{"compound": "aqueous cleavage of the Ge-F bond of [GeF5-F]²⁻ by water (helped by HF)", "system": "reactants plus 3 explicit H2O, etchant conc. 1 M, dissociative mechanism", "method": "LC-ωPBE-D3(BJ)/SMD//B3LYP-D4", "remark": "this method missed its lab check; continuum solvation is poor at so high a charge", "Gibbs free energy of the reactant complex relative to the separated reactants at 25 °C [kJ/mol]": 16.5, "Gibbs energy of the first transition state relative to the separated reactants (Ge-F breaks and H transfer, 25 °C) [kJ/mol]": 87.4, "free energy of the bond-cleaved intermediate (no replacement group bound) with respect to the isolated reactants at 25 °C [kJ/mol]": 77.7, "Gibbs energy ΔG of the post-reactive complex relative to the reactants at infinite separation (25 °C) [kJ/mol]": 29.7}
{"compound": "4H-silicon carbide", "system": "silicon interstitial (Si_i), 4H polytype, charge -2, C1 symmetry, local vibrational mode: the 3rd highest of 4 found about its light atoms, in a phonon gap", "method": "r2SCAN meta-GGA", "remark": "further local modes may be missing", "mode kinetic energy fraction on the smaller contributor of 2 nearby C atoms": 0.03}
{"compound": "gaseous SnH3Et⁺", "system": "doublet, in loosely held pieces, cation of: ethyltrihydridotin", "method": "ωB97X-D3(BJ)", "Sn Hirshfeld charge [e]": 0.72, "Sn Hirshfeld spin population": 0.62}
{"compound": "gas-phase dissociative electron attachment e⁻ + WOCl4(PMe3) → WCl4(PMe3)⁻ + O", "method": "r2SCAN-D4//ωB97X-D3(BJ)", "remark": "not checked against measurements", "thermochemical threshold Eth(0 K) [eV]": 3.89}